Calculated properties

With r²SCAN, we obtain for one impact of a neutral 25 eV Ar atom on Cl-terminated Si(100)-(2×1) with 6.8 Cl per nm² replaced by F (θi = 0°, b = 1.31 Å from Si at −2.5 Å and 0.63 Å from Si at −3.8 Å relative to the top, T_slab = 0 K) (remark: not checked against measurements; not converged with the k-mesh; one trajectory, not a mean) a lasting energy change of the relaxed slab holding the Ar and whatever left it, at rest, relative to the untouched slab and the free projectile of 7.90 eV.